compound & space group & system & experimental value & functional & remark & result \\
\hline
TiSn3S4TeSe3 & R3m & - & - & PBEsol & doubtful & c 17.60 angstrom \\
ordered W0.5Mo0.5Se2 & Pmmn, No. 59 & sheet, 5 layers & - & PBE & - & electron affinity χ 4.0 eV \\
ordered Mg0.5Zn0.5Br2 & C2/m, No. 12 & sheet, 3 layers & - & PBE+D3(BJ) & - & ionization potential (IP) 7.1 eV \\
K4 P2 Zn1 (11-20) & R-3m, No. 166 & 14.2 Å film & - & PBE+D3 & - & ionization potential (IP) 2.8 eV \\
hcp lutetium (0001) & - & 10.7 Å film & Lu (hcp, P63/mmc): work function 3.3 eV & PBE & - & work function φ 3.2 eV \\
Ca3 Cd1 I2 N2 & Cmm2, No. 35 & - & - & PBEsol & - & cell volume per atom 28 Å^3/atom \\
ordered PdGe0.5Si0.5 (100) & Pmn2_1, No. 31 & 3.4 Å film & - & PET-OMat-S (machine-learned potential) & - & γ_surf 1.0 J/m² \\
Al1 In2 O6 Sc1 & R3, No. 146 & Sn_Al, 1 in 4 & - & r2SCAN & - & energy of substitution 5.3 eV \\